We ran AM05 on Au₂GaAsSe₄ (I-4) (remark: doubtful: the gap is so narrow that the bands may be inverted) and found that its electron effective mass is 0.23 m_e.

When KCO₂H (Cmcm) (+2% (100) biaxial strain) is calculated with HSE06, the cell volume per atom is 14.7 Å^3/atom.

When PbSrBiSbO₆ (F-43m) is calculated with vdW-DF-cx, the mh* (harmonic average over directions) is 0.706 m_e.

When CoSnF6 (R-3) is calculated with r²SCAN, the formation enthalpy is -2.56 eV/atom.

We ran PBEsol on Rh₃CuAl₂ (P3m1) and found that its cell volume per atom is 13.4 Å^3/atom.

We ran HSE06 on WV₃O₈ (Immm) and found that its magnetization M is 0.42 μB per atom.

When molybdenum(V) fluoride (C2/m) is calculated with r2SCAN+D3(BJ), the magnetization M is 0.17 μB per atom.

When Mg₂ZnSe₂Te (Cmc2₁) is calculated with LAK, the mh* (harmonic average over directions) is 0.563 m_e.

When KAgHgS₂ (C2/m) (-1.5% (010) biaxial strain) is calculated with SevenNet-l3i5 (machine-learned potential), the cell volume per atom is 28.0 Å^3/atom.

When Sr₅Ag (P4/mmm) (+1% (100) biaxial strain) is calculated with HSE06, the calculated VBM–CBM gap is 0.00 eV.

We ran HSE06 on SrGaSiH (P3m1) (-2.4% (10-10) biaxial strain) and found that its calculated VBM–CBM gap is 0.79 eV.

We ran r²SCAN on Au₃BiTe₄ (C2/m) (cell parameters taken from Ag₃BiTe₄) and found that its density of states N(E) averaged over approximately EF ± 0.2 eV is 0.320 states/eV per atom.